Computed values

## tetragonal Nb4 Ti4 Zn1 [I4/mmm], (100)-oriented surface, d_slab = 9.4 Å
r²SCAN+rVV10 results
work function: 3.7 eV